Calculations on the (Al_Ga + Ca_Ga) complex in GaN (charge +1, spin 1, about C1 symmetry, nucleus: Ga with 4 N at 1.92 to 1.96 Å, 1.96 Å from the atom with the most spin, mean of 2 alike) with HSE06 (remark: the isotropic part lacks core polarization) yield a principal ⁶⁹Ga hyperfine value (smallest in size) of -48.8 MHz, a principal ⁶⁹Ga hyperfine value (middle in size) of -51.2 MHz and a principal ⁶⁹Ga hyperfine value (largest in size) of -52.3 MHz.
Calculations on Mg on Ga's site next to Sn on Ga's site in beta-Ga2O3 [C2/m] (charge +1, spin 1/2, on the Ga site with 6 O at a mean 2.00 Å and the Ga site with 6 O at a mean 2.00 Å, about C1 symmetry, nucleus: Ga with 4 O at 1.81 to 1.92 Å, 1.92 Å from the atom with the most spin) with HSE06 (remark: the isotropic part lacks core polarization) yield a principal ⁶⁹Ga hyperfine value (smallest in size) of -71.0 MHz, a principal ⁶⁹Ga hyperfine value (middle in size) of -75.7 MHz and a principal ⁶⁹Ga hyperfine value (largest in size) of -78.7 MHz.